r2SCAN+rVV10 predicts that an m-HfO2 (011) slab in vacuum (P21/c, 8 cation layers) (exchange of one O for 2 F on both faces, 2 per face per 37 Å² cell) (remark: not checked against measurements; the k-mesh can miss a band edge) has an E_ea relative to the bulk conduction-band edge (mean of both sides) of 5.20 eV. r2SCAN+rVV10 predicts that a substrate-free ZrO2 film with a thickness of 8 cation layers, cut parallel to the (110) plane of the polar Pca21 crystal (polar axis along c, each face with 1 extra O in peroxide form per 37 Å² surface cell) (remark: not checked against measurements; the k-mesh can miss a band edge) has an E_ea relative to the bulk conduction-band edge (mean of both sides) of 2.25 eV. one-shot HSE06 on r2SCAN+rVV10 orbitals and geometries gives a free-standing (010) film of 6 cation layers cut from polar orthorhombic (Pca21) Hf0.5Zr0.5O2 (polar axis c, Hf and Zr in alternate planes, with 2 NH3 taken up on each face per 27 Å² cell) (remark: not checked against measurements; sensitive to the arrangement of H; the k-mesh can miss a band edge) an E_ea relative to the bulk conduction-band edge (mean of both sides) of -0.53 eV.